Calculated properties

tetragonal Sr2RuPt3Si4 (#115) was studied in DFT-PBEsol, where its bulk modulus equals 133 GPa.

monoclinic Zr4Pt2NiPd (#6) was studied in hybrid DFT (HSE06), where its calculated energy band gap equals 0.00 eV.

trigonal silicon diselenide (SiSe2) (#164) was studied in rev-vdW-DF2, where its conduction-band effective mass equals 0.30 m_0.

Within r2SCAN+D3(BJ), trigonal Ti2PtS6 (#164) is found to have a stiffness matrix element C33 of 40.16 GPa, a stiffness matrix element C44 of 16.20 GPa and a Poisson's ratio from the Hill-averaged bulk and shear moduli of 0.222.

Within r2SCAN+SOC, Sc6Bi2SbTe3 (C2/m) (-1.5% biaxial strain in the (001) plane) is found to have an electronic DOS in a window of about ±0.4 eV centered on the Fermi energy of 0.558 states/eV per atom, a strain energy per atom of 3.728 meV atom⁻¹ and an average in-plane normal stress (+ tensile, − compressive) of -1.518 GPa.

Within SevenNet-0 (machine-learned potential), cubic Re3Ir (#221) (keeping the Mn3Ir lattice) is found to have an aggregate compressional wave velocity VP of 6.820 km/s, a transverse sound velocity vt of the polycrystalline aggregate of 2.262 km/s and a Debye temperature from elastic constants of 334.8 K.

Within DFT-PBEsol, tetragonal Cr4Sn (#87) is found to have an electronic DOS in a window of about ±0.2 eV centered on the Fermi energy of 0.543 states/eV per atom, a Voigt–Reuss–Hill shear modulus of 108.9 GPa, a Hill-averaged Young's modulus of 281.4 GPa, a stiffness matrix element C11 of 371.2 GPa, a stiffness matrix element C12 of 139.3 GPa and a stiffness matrix element C13 of 157.3 GPa.

hexagonal BaRu3Cu2 (#191) was studied in MACE-MPA-0 (machine-learned potential), where its lowest optical phonon frequency at Γ (imaginary shown as negative) equals -54.16 cm^-1.

Within TASK, trigonal TeAsBr (#156) is found to have a calculated minimum direct band gap of 1.608 eV.

TiS2 (Pa-3) was studied in rev-vdW-DF2, where its transverse sound velocity vt of the polycrystalline aggregate equals 3.330 km/s and its Debye temperature from elastic constants equals 426.4 K. In experiments on TiS2 (P-3m1), the Debye temperature is 234 K (calorimetric, from T^3 term, counting one atom per mole, low-temperature heat capacity).

Co8Fe4AlSi3 (Pm-3m) (-1.5% biaxial strain in the (001) plane) was studied in DFT-PBEsol, where its electronic DOS in a window of about ±0.4 eV centered on the Fermi energy equals 0.954 states/eV per atom, its electron spin polarization in an energy window around EF equals -61.20 %, its maximum atom-resolved spin moment equals 2.704 μB, its strain energy per atom equals 3.546 meV atom⁻¹ and its average in-plane normal stress (+ tensile, − compressive) equals -2.949 GPa.

trigonal LaZrNi2Ge2 (#164) was studied in DFT-PBEsol, where its formation energy from the elements equals -0.81 eV per atom.

tetragonal C5H12Se4 (#82) was studied in v2-sregTM (remark: doubtful), where its direction-averaged hole mass mh (harmonic mean) equals 4.215 m_0.

Within AM05, tetragonal In3P2As (#119) (remark: doubtful: the gap is so narrow that the bands may be inverted) is found to have a conduction-band effective mass of 0.02 m_0.

Within hybrid DFT (HSE06), orthorhombic Rh5Ag (#65) is found to have a formation energy from the elements of 0.21 eV per atom.

hexagonal W2TiO6 (#187) was studied in LAK, where its electronic DOS in a window of about ±0.2 eV centered on the Fermi energy equals 0.198 states/eV per atom.

cubic TaFe3 (#225) was studied in PET-OMat-S (machine-learned potential), where its Voigt–Reuss–Hill shear modulus equals 68.58 GPa, its Hill-averaged Young's modulus equals 182.1 GPa, its highest Γ-point phonon frequency of the simulation cell equals 255.2 cm^-1, its Poisson's ratio from the Hill-averaged bulk and shear moduli equals 0.328, its aggregate compressional wave velocity VP equals 4.889 km/s and its transverse sound velocity vt of the polycrystalline aggregate equals 2.474 km/s.

hexagonal ZnAu2Ga (#194) (pressure: 7.5 GPa) was studied in vdW-DF3-opt2, where its cell volume per atom equals 16.6 A^3/atom.

tetragonal CsCuC2 (#123) (keeping the RbCuC2 lattice) was studied in DFT (r2SCAN), where its conduction-band effective mass equals 0.41 m_0.

Within DFT (r2SCAN), tetragonal Rh5Pt4 (#139) ([110] axis strained by +1.5%, remaining dimensions unchanged) is found to have an electronic DOS in a window of about ±0.2 eV centered on the Fermi energy of 1.728 states/eV per atom and a tension-positive uniaxial stress of 5.747 GPa.

rhombohedral NaCa3Ta4N8 (#166) (-1.5% axial strain in the [11-20] direction) was studied in DFT (r2SCAN), where its cell volume per atom equals 11.9 A^3/atom.

Within DFT (r2SCAN), rhombohedral MgSc2GeO6 (#146) (keeping the MgSc2HfO6 lattice) is found to have a stiffness matrix element C33 of 193.2 GPa, a stiffness matrix element C44 of 64.96 GPa, a Poisson's ratio from the Hill-averaged bulk and shear moduli of 0.235, an aggregate compressional wave velocity VP of 7.242 km/s, a transverse sound velocity vt of the polycrystalline aggregate of 4.263 km/s and a Debye temperature from elastic constants of 621.9 K.

lapieite (CuNiSbS3) ((001) biaxial strain, ε∥ = +1%, ε⊥ = 0) was studied in DFT (r2SCAN), where its calculated minimum direct band gap equals 0.490 eV.

Within DD-r2SCANH, trigonal Ba3As2S8 (#164) (under biaxial strain of -1.5% in the (0001) plane) is found to have an absorption edge at α = 10 μm⁻¹ of 4.291 eV, a reflectance at 589 nm of 15.83 %, an index of refraction n for 589 nm light of 2.321, a k at 589 nm of 0.000, an index of refraction n for 193 nm light of 2.901 and a k at 193 nm of 1.007.